Simulation summary

compound, space group, system, functional, result
hexagonal Al1 Sc2, "P6_3/mmc, No. 194", -, r2SCAN, average linear thermal expansion coefficient at room temperature 10.7 ppm/K; mean coefficient of linear thermal expansion from 300 to 1000 K 11.3 ppm/K; coefficient of thermal expansion at room temperature in the full quasiharmonic approximation 11.1 ppm/K; Grüneisen parameter γ at room temperature 1.25; thermal pressure slope αV·KT at room temperature 2.3 MPa/K; zero-point lattice expansion ΔV/V 0.48 % of volume
rhombohedral Ca1 Hg1 O2, "R-3m, No. 166", -, r2SCAN, Raman shift of the strongest line 667 1/cm; percentage of the total Raman spectral area in the strongest line 78; scattering efficiency of the strongest Raman-active phonon 790 ×10⁻⁹ per cm per sr; spectrally integrated Raman efficiency (all bands) 1000 ×10⁻⁹ per cm per sr; isotropic average of the electronic dielectric tensor 3.92
CaMgGeO4, Pnma, electrons, HSE06+SOC, Seebeck coefficient at 600 K and a carrier concentration of 1e+18 cm⁻³ -475 uV/K; Seebeck coefficient at 600 K and a carrier concentration of 1e+19 cm⁻³ -280 uV/K; Seebeck coefficient at 600 K and a carrier concentration of 1e+20 cm⁻³ -112 uV/K
CdSn2F6·6H2O, P-1, -, r²SCAN+rVV10, constant-volume specific heat capacity at 298 K 0.689 J g⁻¹ K⁻¹